Calculated properties

Rb2PdSe2(010) (Immm, no. 71), terminated by Se over Rb2Pd, from the bulk band edges
functional: r2SCAN+rVV10
conduction band minimum below the vacuum level: 3.9 eV